Calculated properties

1. hexagonal zirconium iron phosphide ZrFeP in P$\bar{6}$2m, No. 189: SevenNet-l3i5 (machine-learned potential) lowest optical phonon at the zone centre (negative if imaginary) 126.1 cm⁻¹
2. orthorhombic ordered Na$_{0.5}$Li$_{0.5}$CuSe in Immm, No. 71, +2% biaxial strain parallel to (001): DFT-PBEsol longest distance from Cu to its first shell of neighbours 2.259 Å, strain normal to the (001) plane -1.901 %
3. In5GaN6 in P31m: DFT-PBEsol formation energy -0.08 eV/atom
4. trigonal Hg$_6$SSe$_3$Te$_2$ in P3m1, No. 156: PET-OMat-S+D3(BJ) (machine-learned potential) (remark: without LO-TO splitting) highest zone-center phonon frequency 247 cm-1
5. YCd2InO5 in P63/mmc: SevenNet-0 (machine-learned potential) shear modulus (Hill average) 32.38 GPa, Young's modulus (Hill average) 88.92 GPa, elastic constant C11 170.0 GPa, elastic constant C12 105.1 GPa, elastic constant C13 85.63 GPa, elastic constant C33 160.7 GPa
6. HfTiIr2Si4 in Pm, -2% uniaxial strain along [010]: PET-MAD-S 1.6 (machine-learned potential) energy relative to the unstrained cell 1.245 meV/atom, uniaxial stress, positive in tension -1.324 GPa
7. hexagonal Mn$_2$Ba$_2$Sb$_2$O in P6$_3$/mmc, No. 194, -0.5% uniaxial strain parallel to [0001]: DFT-PBE mean transverse strain 0.103 %
8. trigonal ordered In$_{0.5}$Ga$_{0.5}$S$_{0.75}$Se$_{0.25}$ in P3m1, No. 156, +1.5% biaxial strain parallel to (0001): PBE+D3(BJ) calculated band gap 0.58 eV
9. Sc2GeSiO7 in Cm, at 4 GPa: MACE-MPA-0 (machine-learned potential) volume 12.0 Å³/atom
10. hexagonal titanium molybdenum nitride TiMoN$_2$ in P$\bar{6}$m2, No. 187: DFT-PBEsol density of states within about 0.4 eV of the Fermi level 0.469 states/eV per atom, spin polarisation near the Fermi level 2.75 %, largest spin moment on one atom 0.455 μB
11. trigonal aluminum tungsten nitride AlWN$_2$ in P$\bar{3}$m1, No. 164: DFT-PBE density of states within about 0.2 eV of the Fermi level 0.233 states/eV per atom, mean Fermi velocity 7.300 10⁵ m/s
12. Ga3ScAl2N6 in P31m, +1% biaxial strain in the (0001) plane, other dimensions held: SCAN mean electron effective mass 0.23 m_e